First-principles data

At the DFT (PBE) level, SnGeSi (C2/m) (remark: doubtful: it includes the strain energy of another functional's geometry) shows an enthalpy of formation of 0.10 eV/atom.
At the DFT (r2SCAN) level, Mg2Cd4SeTe5 (Cm) (remark: doubtful: it includes the strain energy of another functional's geometry) shows an excess enthalpy over a mechanical mixture of Cm Cd6SeTe5 and Cm Mg6SeTe5 of 3.858 meV/atom.
At the DFT (r2SCAN) level, a neutral N monovacancy (V_N) (site 4 of 5) in trigonal In6N5P (P3m1) (pure-element reservoirs, 36-atom supercell) shows an energy of formation of 1.93 eV.
According to PET-OMat-S (machine-learned potential), rhombohedral Si7C3Ge4 (R3m) has a bulk elastic modulus of 92 GPa.
At the DFT (LDA) level, Sb replacing Sn (Sb_Sn) in rhombohedral lead tin selenide (PbSnSe2) (R-3m) (1 in every 7 substituted) shows a theoretical highest occupied to lowest unoccupied eigenvalue gap of 0.000 eV.
At the DFT (PBEsol) level, Ce replacing Sn (Ce_Sn) (site 1 of 2) in trigonal tin nitride (Sn3N4) (P31c) (1 in every 12 substituted) shows an energy of substitution of -2.75 eV.
According to WC, Sn replacing Al (Sn_Al) in trigonal iron aluminum fluoride (FeAl2F9) (P-3m1) (16.7% Sn doping) has a theoretical highest occupied to lowest unoccupied eigenvalue gap of 0.000 eV.
At the DFT (PBE) level, a neutral W monovacancy (V_W) in hexagonal tungsten disilicide (27-atom cell, W-rich growth conditions) shows an energy of formation of 1.95 eV.